Computed values

[DFT (r2SCAN)] Zn-Al compound ZnAl3 (Cmmm): nearest neighbours (Al–Al) = 2.80 Å, nearest neighbours (Zn–Al) = 2.80 Å
[r2SCAN + spin-orbit coupling] bismuth oxide Bi2O3 (Pbcn): valence spin splitting = 0.00 meV, valence spin splitting coefficient α = 0.00 eV Å, conduction spin splitting = 0.00 meV, conduction spin splitting coefficient α = 0.00 eV Å